crystal, symmetry, system, theory, remark, result
quartz-type germania, -, "pair made of an Al substitutional on Ge and a F substitutional on O, lowest formation energy configuration for each q", HSEsol, not checked against measurements, defect relaxation volume in charge state +1 at EF = E_VBM 0.7 Å3; defect relaxation volume in charge state +1 at EF = E_CBM 7.8 Å3
"•Si≡(Ge,O,Si) dangling bond near the interface of the HfO₂/SiO₂/Si₀.₅Ge₀.₅(001) stack with the Si₀.₅Ge₀.₅ strained to Si", -, "0.4 Å into the Si0.5Ge0.5 from interface 4, the lower (001) face of Si0.5Ge0.5 against SiO2, total charge 0, reaction: Si-H + H′2 → Si-H′ + HH′", r²SCAN+rVV10, one path at one site in one model; the same calculation in HSE06 missed its lab check, initial-state energy relative to the isolated neutral passivated site and gas-phase H₂ -0.27 eV; transition state (TS) energy with the non-interacting neutral passivated defect and H₂ gas molecule as the reference 2.05 eV
In-Zn-O in the amorphous phase (In:Zn at. ratio 5:1), -, "O atom (neighbours In at 2.08 Å (which has 5 O), In at 2.12 Å (5 O), In at 2.15 Å (6 O); 3.88 Å from the defect) at an O vacancy (charge 0; the missing O was bonded to 3 In; nearest metals In at 1.6 Å, In at 1.7 Å, In at 2.0 Å and In at 3.8 Å)", r²SCAN ΔSCF, not checked against measurements; a learned potential made the glass, ΔBE(O 1s) relative to the O mean in the defect-free film -0.72 eV
amorphous In-Ga-Zn oxide (In:Ga:Zn = 1:4:1), -, "O atom (bonded to 2 Ga and 1 Zn; 3.78 Å from the defect) at an O vacancy holding two H (charge +2; as one H on metal and a hydroxyl; the missing O was bonded to 1 In, 1 Ga and 1 Zn; nearest metals Ga at 2.0 Å, In at 2.2 Å, Zn at 2.2 Å, Ga at 3.2 Å and Ga at 3.8 Å)", DFT (r2SCAN), "not checked against measurements; a learned potential made the glass; without the cell's charged background, about 0.2 eV higher per unit of positive charge; with the core hole its sign may differ", "initial-state ΔBE(O 1s) vs. the O mean in the defect-free film -0.70 eV; initial-state contribution to the O 1s binding energy shift, referenced to the same atom with no defect present -0.05 eV"
elementary step Al(CH₃CH(CH₂)CH₃)2* + TiI₄* → Al(CH₃CH(CH₂)CH₃)2I* + TiI₃* over Al₃Ti(110) with Al termination, -, -, rev-vdW-DF2, -, "r(Ti···I) of the scissile bond in the transition structure 3.56 Å; r(Al···I) of the newly forming bond in the transition structure 2.90 Å; magnitude of the imaginary vibrational wavenumber at the saddle point, slab kept rigid 26 1/cm; net Bader charge of the adsorbate at the transition state -1.40 e; zero-point vibrational energy correction to the forward reaction barrier -0.01 eV"
gaseous GeCl3(Me-amd), -, "name: trichloro(N,N'-dimethylacetamidinato)germane", G0W0@ωB97X-D3(BJ)//ωB97X-D3(BJ), not checked against measurements, "vertical ionization energy from occupied level 20 (counted from the HOMO, degenerate levels as one) 22.0 eV; vertical ionization energy from occupied level 21 (counted from the HOMO, degenerate levels as one) 24.0 eV; vertical ionization energy from occupied level 22 (counted from the HOMO, degenerate levels as one) 24.3 eV; vertical ionization energy from occupied level 23 (counted from the HOMO, degenerate levels as one) 24.4 eV; vertical ionization energy from occupied level 24 (counted from the HOMO, degenerate levels as one) 24.4 eV; vertical ionization energy from occupied level 25 (counted from the HOMO, degenerate levels as one) 25.3 eV"
rutile (titania), -, "Ru substitutional on Ti, charge 0, spin 1, about D2h symmetry, nucleus: O with 1 Ru at 1.95 Å and 2 Ti at 1.99 Å, 1.95 Å from the atom with the most spin, mean of 2 alike", DD-PBE0 on HSE06 geometries, -, "isotropic hyperfine parameter a for ¹⁷O -0.34 MHz; axial component of the ¹⁷O hyperfine tensor, (A∥ − A_iso)/2 4.47 MHz; electric quadrupole interaction constant eQV_zz/h of O-17 -3.37 MHz; site spin magnetisation (Voronoi-cell integration) 0.112 electrons"
In-Ga-O in the amorphous phase (In:Ga at. ratio 3:1), -, "O atom (bonded to 4 In; 3.31 Å from the defect) at an O vacancy (charge +2; the missing O was bonded to 2 In and 1 Ga; nearest metals Ga at 2.0 Å, In at 2.5 Å, In at 3.0 Å, In at 3.2 Å and Ga at 3.4 Å)", LAK on r²SCAN geometries, such values missed their lab check; a learned potential made the glass; includes a lasting rearrangement of the glass, ¹⁷O quadrupolar coupling constant C_Q -1.34 MHz
3C-gallium(III) phosphide, -, "Ge in an interstitial position, in the energetically most favorable arrangement on its migration route", DD-r²SCAN, a rival form or path lies close; not checked against measurements, V_rel (q = 0) 26.3 Å3
5-atom Nb cluster on the bare α-Al₂O₃(0001) surface, -, unreacted adsorbed state, rev-vdW-DF2, the same calculation in r2SCAN+rVV10 missed its lab check; the flat form isn't level, energy of the heaped or upright form relative to the flat-lying form -0.02 eV
gaseous PdI2, -, name: palladium diiodide, G0W0@ωB97X-D3(BJ)//ωB97X-D3(BJ), not checked against measurements, "vertical ionization energy from occupied level 1 (counted from the HOMO, degenerate levels as one) 8.9 eV; vertical ionization energy from occupied level 2 (counted from the HOMO, degenerate levels as one) 9.1 eV; vertical ionization energy from occupied level 3 (counted from the HOMO, degenerate levels as one) 9.5 eV; vertical ionization energy from occupied level 4 (counted from the HOMO, degenerate levels as one) 9.8 eV; vertical ionization energy from occupied level 5 (counted from the HOMO, degenerate levels as one) 11.0 eV; vertical ionization energy from occupied level 6 (counted from the HOMO, degenerate levels as one) 11.4 eV"
the aqueous cleavage of the Si-O bond of Si(OSiH3)(OH)2-OSiH3 (a cluster model of SiO2) by HF2⁻, -, "6 further explicit waters, etchant at 1 mol/L, associative path", B3LYP-D4/C-PCM, this method missed its lab check, "Gibbs free energy rise ΔG (25 °C, between the two barrier-defining points of ωB97M-V) 48.8 kJ mol⁻¹"
ordered GeSe₀.₇₅S₀.₂₅, P1̄, "P substitutional on S, ordered alloy", hybrid DFT (HSE06), may be too deep; not checked against measurements, acceptor ionization energy (0/-) 0.17 eV; (0/-) level's depth below the conduction band minimum 1.29 eV
monoclinic gallium(III) oxide, -, "pair made of an In substitutional on Ga and an O self-interstitial, lowest formation energy configuration for each q", DD-r²SCAN, the pair may not be bound; not checked against measurements, "V_rel (q = 0) 15.2 Å3; rate of change of formation energy with (001) in-plane biaxial tensile strain at charge 0 -231 meV/%; dE_f/dε (uniaxial stress ∥ [100], tensile ε > 0, q = 0) -21 meV/%"
"NbN(100) from a bare start, with 5.2 N per nm² substituted, each by 3 F", -, "removal of one surface atom as NbF2(g), A = 0.78 nm² per surface cell", rev-vdW-DF2//r²SCAN+rVV10, "not checked against measurements; a rebuilt layer, which a real surface needn't reach; an upper bound; the slab may be too thin", "E_rem, lowest value among the sites found, any ligands sourced from the surface 5.21 eV"
reaction of aqueous HF₂⁻ with Si(SiH₃)₃-Cl (a cluster model of Si after halogen etching) that breaks the Si-Cl bond, -, "no added explicit water, 1 mol L⁻¹ etchant, associative reaction path", ωB97M-V/SMD//B3LYP-D4, "this method missed its lab check; no saddle was found, so a constrained structure stands in for it; with so few waters the separated reactants lie too high, so the etchant seems too reactive", electronic energy of the first transition structure (Si–F formation accompanied by H transfer) measured from the reactants at infinite separation -23.6 kJ mol⁻¹; electronic energy of the silicon–chlorine bond cleavage transition state (TS2) referenced to the infinitely separated reactants -70.5 kJ mol⁻¹
solid Fe(C13H12O) (C13H12O has SMILES [O-]C(CC[c-]1cccc1)=C1C=CC=C1), -, 4 formula units per primitive cell of the P21/c molecular crystal, rev-vdW-DF2, -, average Fe-C bond distance 2.034 Å; closest approach of carbon and hydrogen atoms in different molecules 2.60 Å; closest approach of oxygen and hydrogen atoms in different molecules 2.43 Å; closest intermolecular C···C contact 3.36 Å; closest approach of iron and carbon atoms in different molecules 4.26 Å
(101) surface of α-cristobalite SiO₂ with 4.9 Q³ silanols/nm², -, "band of the O-H stretch of weakly hydrogen-bonded OH bonded to Si (one mode per cell) at the reacting site after the step O-HfCl3* + MeNH2 → O-HfCl2(NHMe)* + HCl (earlier: HfCl4 binds at O-H and loses Cl as HCl), A_cell = 1.6 nm²", DFT (PBEsol), not checked against measurements; another conformer than in r2SCAN+rVV10; the product may have lower forms, IR band intensity per simulation cell (electric field along the surface normal) 73 km/mol
pristine TiN(100) after an uptake of 8.4 O atoms nm⁻², -, "recoil ejection of TiO from the surface, kick along the outward normal to the entire TiO group with the ligands it shares with neighbours, 5 Ti–N and 1 O–Ti surface bonds, Ti 1.80 Å beneath the top atom, cell area 0.71 nm², 0 K", r²SCAN molecular dynamics, not checked against measurements, estimated outward kinetic energy of the ejected TiO after a recoil of 13.85 eV 0.41 eV; estimated outward kinetic energy of the ejected TiO after a recoil of 14.61 eV 1.44 eV
Ga-Zn-O in the amorphous phase (Ga:Zn at. ratio 1:2), -, no defects, HSE06 ΔSCF on r²SCAN geometries, such values missed their lab check; a learned potential made the glass, "shift in the mean O 1s − Ga 2p binding-energy difference vs. crystalline β-Ga₂O₃, averaged over 7 quenched samples -0.13 eV; minimum over 7 quenched samples of the shift in mean BE(O 1s) − BE(Ga 2p) from crystalline β-Ga₂O₃ -0.23 eV; shift of the mean BE(O 1s) − BE(Ga 2p) versus crystalline β-Ga₂O₃, maximum over 7 quenched samples -0.04 eV; 1-sigma scatter of the change in the average XPS binding energy difference O 1s − Ga 2p (7 quenched samples) 0.07 eV; shift of the mean BE(O 1s) − BE(Zn 2p) versus crystalline ZnO, averaged over 7 quenched samples -0.22 eV; sample-minus-crystalline ZnO shift in the mean O 1s − Zn 2p binding-energy difference, min over 7 quenched samples -0.34 eV"
the reaction Ti(CH3)2Cp2(g) → TiC(s) + 7 C(s) + 4 CH4(g), -, -, rev-vdW-DF2, "this method missed its lab check, putting depositions too far uphill", "ΔE_rxn (electronic) -5.44 eV; Gibbs reaction energy at 200 °C, all gases at 1 bar each -7.22 eV; Gibbs reaction energy at 300 °C, all gases at 1 bar each -7.55 eV; Gibbs reaction energy at 400 °C, all gases at 1 bar each -7.87 eV"
zircon-type hafnium orthosilicate, -, "pair made of a N substitutional on O and a P substitutional on Si, charge 0, Cs symmetry, local vibrational mode: the highest of 2, mainly a stretch of P-N", PBEsol at r²SCAN's lattice, "its lab check passed, but had no case like this", harmonic wavenumber 1184 1/cm
reaction of GeH₂Cl₂ with H₂ to form GeH₃Cl and HCl in the gas phase, -, -, transition-state theory with Eckart tunneling on r²SCAN-D4//ωB97X-D3(BJ), the same calculation in ωB97M-V missed its lab check on rates, log10 of the high-pressure-limit rate constant (cm³ molecule⁻¹ s⁻¹) at 100 °C -38.5; log10 of the high-pressure-limit rate constant (cm³ molecule⁻¹ s⁻¹) at 200 °C -32.8; log10 of the high-pressure-limit rate constant (cm³ molecule⁻¹ s⁻¹) at 300 °C -29.1; log10 of the high-pressure-limit rate constant (cm³ molecule⁻¹ s⁻¹) at 400 °C -26.5
splitting of chemisorbed CH₂CNH into adsorbed CH₂CN and a hydrogen adatom on Al-terminated NiAl(100), -, -, rev-vdW-DF2, -, "r(N···H) of the scissile bond in the transition structure 1.61 Å; magnitude of the imaginary vibrational wavenumber at the saddle point, slab kept rigid 1086 1/cm; net Bader charge of the adsorbate at the transition state -2.22 e; zero-point vibrational energy correction to the forward reaction barrier -0.20 eV"